Simulation summary

According to r²SCAN+rVV10, SnNa<sub>4</sub>Se<sub>4</sub> (P-42<sub>1</sub>c, tetragonal) has a frequency of the lowest Γ-point optical mode of 42 cm^-1, a highest Γ-point phonon frequency including LO–TO splitting of 253 cm^-1 and a Pekar factor 1/ε<sub>∞</sub> − 1/ε_0 of 0.1036.